According to r2SCAN, Pt₂In₁₄Ga₃O₈F₁₅ (space group R3̄, #148) has a vibrational free energy (50 K) of 44 meV/atom, a vibrational free energy (100 K) of 41 meV/atom, a vibrational free energy (200 K) of 24 meV/atom, a vibrational free energy (298 K) of -1 meV/atom, a vibrational free energy (600 K) of -120 meV/atom and a vibrational free energy (1000 K) of -335 meV/atom.

At the r2SCAN level, SrMg₂(PO₄)₂ (space group P3̄, #147) shows a vibrational free energy (50 K) of 88 meV/atom, a vibrational free energy (100 K) of 86 meV/atom, a vibrational free energy (200 K) of 77 meV/atom, a vibrational free energy (298 K) of 61 meV/atom, a vibrational free energy (600 K) of -19 meV/atom and a vibrational free energy (1000 K) of -176 meV/atom.

According to r2SCAN, La₃Bi₅O₁₂ (space group I4̄3m, #217) has a vibrational free energy (50 K) of 49 meV/atom, a vibrational free energy (100 K) of 46 meV/atom, a vibrational free energy (200 K) of 30 meV/atom, a vibrational free energy (298 K) of 6 meV/atom, a vibrational free energy (600 K) of -107 meV/atom and a vibrational free energy (1000 K) of -314 meV/atom.

At the r2SCAN level, ErAu₃Al₇ (space group R3̄c, #167) shows a vibrational free energy (50 K) of 37 meV/atom, a vibrational free energy (100 K) of 34 meV/atom, a vibrational free energy (200 K) of 17 meV/atom, a vibrational free energy (298 K) of -10 meV/atom, a vibrational free energy (600 K) of -134 meV/atom and a vibrational free energy (1000 K) of -358 meV/atom.

According to r2SCAN, Hf (space group P6/mmm) has a vibrational free energy (50 K) of 19 meV/atom, a vibrational free energy (100 K) of 12 meV/atom, a vibrational free energy (200 K) of -15 meV/atom, a vibrational free energy (298 K) of -54 meV/atom, a vibrational free energy (600 K) of -219 meV/atom and a vibrational free energy (1000 K) of -497 meV/atom.

According to r2SCAN, L12 LaSn3 (space group Pm-3m) has a vibrational free energy (50 K) of 13 meV/atom, a vibrational free energy (100 K) of 4 meV/atom, a vibrational free energy (200 K) of -31 meV/atom, a vibrational free energy (298 K) of -77 meV/atom, a vibrational free energy (600 K) of -265 meV/atom and a vibrational free energy (1000 K) of -573 meV/atom.

According to r2SCAN, EuGe₃ (space group P6₃/mmc, #194) has a vibrational free energy (50 K) of 20 meV/atom, a vibrational free energy (100 K) of 14 meV/atom, a vibrational free energy (200 K) of -14 meV/atom, a vibrational free energy (298 K) of -53 meV/atom, a vibrational free energy (600 K) of -216 meV/atom and a vibrational free energy (1000 K) of -492 meV/atom.

According to r2SCAN+rVV10, potassium cesium antimonide (space group Fm3̄m, #225) has a vibrational free energy (50 K) of 12 meV/atom, a vibrational free energy (100 K) of 2 meV/atom, a vibrational free energy (200 K) of -34 meV/atom, a vibrational free energy (298 K) of -83 meV/atom, a vibrational free energy (600 K) of -276 meV/atom and a vibrational free energy (1000 K) of -592 meV/atom.

At the r2SCAN level, Na₂CuAs (space group Cmcm, #63) shows a vibrational free energy (50 K) of 26 meV/atom, a vibrational free energy (100 K) of 22 meV/atom, a vibrational free energy (200 K) of 0.0 meV/atom, a vibrational free energy (298 K) of -33 meV/atom, a vibrational free energy (600 K) of -178 meV/atom and a vibrational free energy (1000 K) of -429 meV/atom.

According to r2SCAN, CdBeSe₂ (space group Cm, #8) has a vibrational free energy (50 K) of 38 meV/atom, a vibrational free energy (100 K) of 34 meV/atom, a vibrational free energy (200 K) of 15 meV/atom, a vibrational free energy (298 K) of -14 meV/atom, a vibrational free energy (600 K) of -144 meV/atom and a vibrational free energy (1000 K) of -375 meV/atom.

According to r2SCAN, Ni₂MnAl (space group Fm3̄m, #225) has a vibrational free energy (50 K) of 41 meV/atom, a vibrational free energy (100 K) of 39 meV/atom, a vibrational free energy (200 K) of 27 meV/atom, a vibrational free energy (298 K) of 4 meV/atom, a vibrational free energy (600 K) of -106 meV/atom and a vibrational free energy (1000 K) of -310 meV/atom.

According to r2SCAN, barium tungsten oxide-II has a vibrational free energy (50 K) of 64 meV/atom, a vibrational free energy (100 K) of 62 meV/atom, a vibrational free energy (200 K) of 49 meV/atom, a vibrational free energy (298 K) of 28 meV/atom, a vibrational free energy (600 K) of -71 meV/atom and a vibrational free energy (1000 K) of -257 meV/atom.

At the r2SCAN level, lithium hexahydridoplatinate(IV) (space group Fm3̄m, #225) shows a vibrational free energy (50 K) of 152 meV/atom, a vibrational free energy (100 K) of 150 meV/atom, a vibrational free energy (200 K) of 142 meV/atom, a vibrational free energy (298 K) of 129 meV/atom, a vibrational free energy (600 K) of 63 meV/atom and a vibrational free energy (1000 K) of -66 meV/atom.

According to r2SCAN+rVV10, cadmium indium selenide (space group P4̄2m, #111) has a vibrational free energy (50 K) of 23 meV/atom, a vibrational free energy (100 K) of 17 meV/atom, a vibrational free energy (200 K) of -9 meV/atom, a vibrational free energy (298 K) of -47 meV/atom, a vibrational free energy (600 K) of -205 meV/atom and a vibrational free energy (1000 K) of -474 meV/atom.

According to r2SCAN+rVV10, KAgTe (space group P6₃/mmc, #194) has a vibrational free energy (50 K) of 16 meV/atom, a vibrational free energy (100 K) of 8 meV/atom, a vibrational free energy (200 K) of -24 meV/atom, a vibrational free energy (298 K) of -67 meV/atom, a vibrational free energy (600 K) of -245 meV/atom and a vibrational free energy (1000 K) of -541 meV/atom.

At the r2SCAN level, CaBi₂SnO₈ (space group Cmmm, #65) shows a vibrational free energy (50 K) of 62 meV/atom, a vibrational free energy (100 K) of 60 meV/atom, a vibrational free energy (200 K) of 49 meV/atom, a vibrational free energy (298 K) of 31 meV/atom, a vibrational free energy (600 K) of -61 meV/atom and a vibrational free energy (1000 K) of -240 meV/atom.